DFT results

When a neutral I vacancy in K3ClI2 (C2/m) (under +2.4% of biaxial strain in the (11-20) plane (on the ordered crystal's own axes), 24-atom cell, from the pure elements) is calculated with DFT-PBEsol, the E_form is 3.68 eV. When Pt2Pd2AlZn3 (Fmm2, orthorhombic) is calculated with DFT-PBEsol, the theoretical energy gap is 0.00 eV.